Calculated properties

Within PBEsol+D3(BJ), InGa2P3 (P3m1) (+0.5% (0001) biaxial strain) is found to have a mean electron mass of 0.09 electron masses.
Within vdW-DF-cx, Ba3SiSe (P3m1) (remark: doubtful) is found to have a mean electron mass of 0.46 electron masses.
HgGaSe2 (I-42m) was studied in DFT-PBE (remark: doubtful: the gap is so narrow that the bands may be inverted), where its mean electron mass equals 0.18 electron masses.
ordered Sn0.75Ge0.25O2 (Cmmm) (-3% uniaxial deformation along [001]) was studied in WC, where its mean electron mass equals 0.18 electron masses.
Within DFT (LDA), thortveitite-type Mg2As2O7 is found to have a mean electron mass of 0.39 electron masses.
Within SCAN, Al2SeS (R3m) is found to have a mean electron mass of 0.51 electron masses.
Within RPBE, cubic Cs3AlF6 (+1% uniaxial deformation along [111]) is found to have a mean electron mass of 0.46 electron masses.
Within r2SCAN+D3(BJ), WSeTe (P-6m2) (-0.75% (0001) biaxial strain) is found to have a mean electron mass of 0.44 electron masses.
berlinite AlPO4 (P3221) (+6.75% shear strain between [0001] and [11-20]) was studied in DFT-PBE, where its mean electron mass equals 0.52 electron masses.
Within DFT-r2SCAN, LaLuAl2O6 (I-42m) is found to have a mean electron mass of 0.67 electron masses.
Within DFT-PBEsol, AlN (uniaxial ε_[0001] = +1%, ε⊥ = 0) is found to have a mean electron mass of 0.29 electron masses.
Pb4S2SeTe (Pm) was studied in optB86b-vdW, where its mean electron mass equals 0.44 electron masses.